trigonal Ni2NaS3 in P-3m1 by HSE06 hybrid DFT -> theoretical electronic band gap 0.97 eV
ThPtSi in I41md by r²SCAN, quasi-harmonic to first order -> αV/3 at 300 K (r2SCAN) 8.0 ppm/K, r2SCAN average linear TEC in the range 300–1000 K 8.4 ppm/K, Grüneisen γ (300 K, r²SCAN) 1.88, (∂P/∂T)_V at 300 K (r2SCAN) 3.49 MPa/K
Na2TlTaSe4 in I-42m by HSE06 hybrid DFT -> theoretical minimum vertical gap between the valence and conduction bands 2.51 eV
Li3YBi2Se2S4 in P-3m1 by G0W0 with spin-orbit coupling -> theoretical electronic band gap 1.54 eV
monoclinic SnHf2BaO6 in Cm by r²SCAN+rVV10 -> calculated density 8.18 g/cm³, E_coh 6.83 eV atom⁻¹
cubic K3SbS4 in I-43m by derived from perturbation theory for the dielectric response (r²SCAN) -> largest principal refractive index 1.95, average Sb BEC 2.91 e
trigonal ZnB2N2 in P-3m1 by DFT (PBEsol) -> calculated density 3.48 g/cm³, electronic density of states at the Fermi level N(EF) 0.05 per eV per atom
LaTc2Si2 in I4/mmm by DFT (PBE) -> E_form -0.58 eV atom⁻¹
cubic ReYLiH6 in F-43m by r2SCAN meta-GGA -> volume 9.5 Å^3/atom
monoclinic AlLiF4 in P2_1/c by r²SCAN+rVV10 -> volume 9.5 Å^3/atom
Li5SbSe in P4/mmm by r2SCAN meta-GGA -> volume 17.9 Å^3/atom
trigonal GaSi6SCl in P3m1, temperature: 300, bands: hse06, carriers: electrons, doping: 19 by AMSET (r²SCAN's bands fitted to HSE06's, with spin-orbit coupling) -> fraction of electron scattering due to polar phonons in the pure crystal at 300 K 66 %, intrinsic electron–polar-phonon scattering rate at 300 K 14.3 per ps, S (AMSET, ne = 10¹⁹ cm⁻³, T = 300 K) -420 uV/K